LaZn2 (Imma, orthorhombic) by DFT-r2SCAN → unsigned quadrupole coupling constant (QCC) of Zn 4.78 MHz, highest Zn NQR frequency 1.40 MHz
ScTiCu4ZnAl (P4/mmm, tetragonal) by DFT-r2SCAN → unsigned quadrupole coupling constant (QCC) of Al 1.38 MHz, highest Al NQR frequency 0.413 MHz
WMoCr (I4mm, tetragonal) by DFT-r2SCAN → unsigned quadrupole coupling constant (QCC) of Cr 2.11 MHz, highest Cr NQR frequency 1.05 MHz
KAlWO5 (C2/c, monoclinic) by DFT-r2SCAN → unsigned quadrupole coupling constant (QCC) of Al 3.03 MHz, highest Al NQR frequency 0.806 MHz, Vzz(W) 17.2 ×10²¹ V/m², asymmetry parameter η of the W EFG tensor 0.76
MgTi2S4 (C2/m, monoclinic) by DFT-r2SCAN → unsigned quadrupole coupling constant (QCC) of Ti 17.0 MHz, highest Ti NQR frequency 3.64 MHz
Ba2CuZn7 (P-4m2, tetragonal) by DFT-r2SCAN → unsigned quadrupole coupling constant (QCC) of Cu 19.5 MHz, highest Cu NQR frequency 9.76 MHz
BaCaCuS3 (C2/m, monoclinic) by DFT-r2SCAN → unsigned quadrupole coupling constant (QCC) of Cu 34.6 MHz, highest Cu NQR frequency 19.3 MHz
NH4RbBr2 (I41/amd, tetragonal) by DFT-r2SCAN → unsigned quadrupole coupling constant (QCC) of N 0.130 MHz, highest N NQR frequency 0.098 MHz, Vzz(H) 3.15 ×10²¹ V/m², asymmetry parameter η of the H EFG tensor 0.03, unsigned quadrupole coupling constant (QCC) of H 0.217 MHz, highest H NQR frequency 0.165 MHz